DFT results

r²SCAN molecular dynamics gives the recoil ejection of Mo from the surface of Mo(110) without adsorbates (kick along the outward normal to the Mo atom, which has 10 Mo-Mo bonds to the surface and is outermost, 0.84 nm² cell at 0 K, one trajectory after a recoil of 8.041 eV) an E$_{⊥}$(Mo) at t = 14.4 fs of 7.04 eV, an E$_{⊥}$(Mo) at t = 26.79 fs of 5.90 eV, an E$_{⊥}$(Mo) at t = 43.26 fs of 4.61 eV, an E$_{⊥}$(Mo) at t = 62.05 fs of 3.47 eV, an E$_{⊥}$(Mo) at t = 80.08 fs of 2.58 eV and an E$_{⊥}$(Mo) at t = 105.96 fs of 1.68 eV.